DFT results

Q: What does WC give for MoAs in I41md?
A: The density of electronic states g(E) within roughly 0.2 eV on either side of the Fermi level is 0.704 states/eV per atom and the average band velocity magnitude at EF is 3.423 10⁵ m/s.

Q: What does DFT (LDA) give for Zr2CN in P4/mmm, tetragonal?
A: The density of electronic states g(E) within roughly 0.2 eV on either side of the Fermi level is 0.251 states/eV per atom, the average band velocity magnitude at EF is 7.945 10⁵ m/s, the modulus of rigidity (Hill average) is 192.4 GPa, the Young's modulus (Voigt–Reuss–Hill average) is 465.2 GPa, the elastic stiffness coefficient c11 is 512.4 GPa and the elastic stiffness coefficient c12 is 174.4 GPa.

Task: estimate the LAK result for Cr2W2ZrHf in Imm2, orthorhombic.
Answer: density of electronic states g(E) within roughly 0.2 eV on either side of the Fermi level 0.457 states/eV per atom

Q: What does DFT (LDA) give for B1 VC?
A: The density of electronic states g(E) within roughly 0.2 eV on either side of the Fermi level is 0.532 states/eV per atom and the average band velocity magnitude at EF is 4.871 10⁵ m/s.

Task: estimate the DFT-PBE result for In4N3As in Pmm2, orthorhombic.
Answer: density of electronic states g(E) within roughly 0.2 eV on either side of the Fermi level 0.107 states/eV per atom

Q: What does DFT (r2SCAN) give for MoReO6 in P4mm, tetragonal?
A: The density of electronic states g(E) within roughly 0.2 eV on either side of the Fermi level is 0.178 states/eV per atom, the modulus of rigidity (Hill average) is 97.80 GPa, the Young's modulus (Voigt–Reuss–Hill average) is 251.2 GPa, the elastic stiffness coefficient c11 is 362.5 GPa, the elastic stiffness coefficient c12 is 220.6 GPa and the elastic stiffness coefficient c13 is 113.3 GPa.

Task: estimate the DFT-PBE result for MnFePd2 in I-4m2.
Answer: density of electronic states g(E) within roughly 0.2 eV on either side of the Fermi level 0.660 states/eV per atom, average band velocity magnitude at EF 3.258 10⁵ m/s, spin polarization near the Fermi level 44.21 % and maximum spin magnetic moment on a single atom 3.688 μ_B

Task: estimate the DFT-PBEsol result for zinc-blende BiIn ((110)-plane biaxial strain: +2%) (remark: doubtful).
Answer: density of electronic states g(E) within roughly 0.2 eV on either side of the Fermi level 0.105 states/eV per atom and elastic strain energy 4.423 meV per atom